Calculated properties

Crystal	Space group	System	Method	Near-Fermi-level density of states (DOS, window half-width ≈ 0.4 eV) [states/eV per atom]
ZrScTi₂Ni₈Al₄	I4/mmm	-	r²SCAN	0.670
Ti₈NiHg₃	P4/mmm	lattice parameters set to Ti₈NiZn₃ values	HSE	0.589
Sc₂GeTe	P3m1	P3m1-ordered, unlike-pair fraction 38%	DFT-LDA	0.451
W₃Si₅C₈	P3m1	-	vdW-DF2	0.366